DFT results

## K₂FeBr₄ [P1̄]
r2SCAN+U results
volume: 34.2 Å³/atom

## MgTi₂B₂O₂ [R3̄m]
GGA-PBE results
bulk modulus B0: 206 GPa

## AuCrS₂ [P6₃/mmc]
a study of an altermagnet's splitting in HSE06 (with r2SCAN's k-mesh correction) results
remark: from a coarse k-mesh
HSE06-calculated average altermagnetic (AM) splitting of opposite-spin bands: 0.026 eV

## Li2ZnTiO4 [Pmn21]
r²SCAN results
magnetic moment: 0.00 μB per atom